Formula & Space group & Method & Result \\
\hline
BePO2N & Cc & r²SCAN & V/N 9.7 A^3/atom \\
LiGa6Si & R-3m & r2SCAN+rVV10 & bulk modulus B 63 GPa \\
Pd$_{2}$SnS$_{6}$ & P$\bar{3}$m1, #164 & r2SCAN+rVV10 & heat of formation -0.32 eV/atom \\
Cu$_{2}$ZnGe$_{5}$P$_{8}$ & P1, #1 & r2SCAN+rVV10 & heat of formation -0.17 eV/atom \\
Li$_{2}$CuSb & Cmcm, #63 & Boltzmann equation in the hybrid HSE06 & coherence fraction κ$_{C}$/κ$_{L}$ at 300 K (HSE06, BTE) 6.03 %; mode-averaged phonon linewidth normalized by frequency at 300 K with the HSE06 hybrid functional 4.2 % \\
ScWOF$_{5}$ & I4/m, #87 & r2SCAN+U & magnetization M 0.00 Bohr magnetons per atom \\
Ca2GaAlO5 & Ima2 & r²SCAN & ρ 4.11 g cm⁻³; energy above the lowest-energy combination of other phases -2 meV atom⁻¹; crystal binding energy relative to isolated atoms 5.73 eV/atom \\
TlInGaI3 & P21/m & r2SCAN+rVV10 & V/N 35.6 A^3/atom \\